Simulation summary

Calculations on alpha-AgCuO$_{4}$P with r²SCAN+rVV10 yield a density of 5.54 g/cm³ and a cohesive energy of 4.71 eV/atom.

Calculations on SbScSe$_{2}$ (P2$_{1}$/m) with r²SCAN+rVV10 yield a density of 4.88 g/cm³, an energy above competing phases of 59 meV/atom and a cohesive energy of 4.34 eV/atom.

Calculations on Gd$_{2}$IrO$_{5}$ (Immm) with r2SCAN yield a density of 9.80 g/cm³, an energy above competing phases of 237 meV/atom, a cohesive energy of 6.14 eV/atom and a states at Fermi level of 0.23 per eV per atom.

With r2SCAN, we obtain for AuInO$_{2}$ (R$\bar{3}$m) a density of 9.68 g/cm³, an energy above competing phases of 26 meV/atom and a cohesive energy of 4.05 eV/atom.